DFT results

Zr6PdPt (I4/mmm) by r2SCAN → reflectance at a wavelength of 450 nm 55 %, reflectance at a wavelength of 550 nm 63 %, reflectance at a wavelength of 633 nm 66 %, reflectance at a wavelength of 650 nm 67 %